Crystal  Symmetry  Case  Theory  Remark  Result  experimental value
KRhSe2  P-3m1  -  r2SCAN  -  hole conductivity effective mass (directional harmonic mean) 1.421 mₑ  -
ordered Mg0.2Cd0.4Hg0.4Te  Cm  Au(Hg) center (site 1 of 2), 1 in 6  HSE06  -  calculated widest DOS gap near the Fermi level EF 0.959 eV; calculated energy gap between occupied and unoccupied states 0.000 eV  -
ordered Cd0.8Zn0.2S0.8Se0.2  Imm2  (010) surface plane, 4.1 Å film  HSE06  -  CBM depth below vacuum 3.43 eV  -
Mn2AlSi  P4/mmm  (110) surface plane, 6.1 Å film  r2SCAN+rVV10  -  total magnetic moment per atom 1.52 Bohr magnetons per atom  -
ordered In0.625Ga0.375Te0.375Se0.625  P1  -  HSE06+D3(BJ)  -  calculated widest DOS gap near the Fermi level EF 1.028 eV; calculated energy gap between occupied and unoccupied states 1.028 eV  -
YRhPtSi2  I-4m2  neutral O interstitial, 25-atom cell, from the pure elements  HSE06  doubtful: it includes the strain energy of another functional's geometry  defect formation energy -2.21 eV  -
chalcopyrite AgAlS2  -  Ge(S) center, 1 in 16  HSE06  doubtful  calculated widest DOS gap near the Fermi level EF 1.139 eV  undoped AgAlS2 (chalcopyrite, I-42d): band gap 3.13 eV
CsMnCl3  Pm-3m  Bi substituting for Mn, 1 in 8  PBEsol+DMFT  -  largest persistent d-electron local moment in the paramagnet 4.872 μB; largest unscreened (instantaneous) d-shell local moment 4.885 μB  -
ordered Mg0.5Cd0.5S0.75Te0.25  P3m1  (11-20) surface plane, 4.2 Å film  PBEsol  -  valence band maximum below the vacuum level 6.04 eV  -
GaGe2Sb  I-42d  neutral Ga-on-Sb antisite, 32-atom cell  PBEsol  -  average DOS within approximately ±0.4 eV of the Fermi level 0.179 states/eV per atom  -
PtSbTe  P213  (001) surface plane, 13.1 Å film  r2SCAN  -  surface energy σ 0.39 J m-2  -
HfSnO4  I-4m2  Nb(Hf) center, 1 in 5  r2SCAN  -  cell parameter a 3.960 Å; unit cell dimension c 10.63 Å; average distance from the impurity site to the 6 nearest atoms 2.016 Å; relative change in volume per atom 0.484 %  -
CrN  I4/m  -  rMS-RPBEl  -  average DOS within approximately ±0.2 eV of the Fermi level 0.800 states/eV per atom  -
Cu9Sn2Sb  C2/m  -  LDA  -  average DOS within approximately ±0.4 eV of the Fermi level 0.290 states/eV per atom  -
MgZrO3  R3c  -  r2SCAN  -  E_form -3.45 eV per atom  -
NbMo4  I4/m  -  PET-OMat-S (machine-learned potential)  -  average volume per atom 16.2 Å^3/atom  -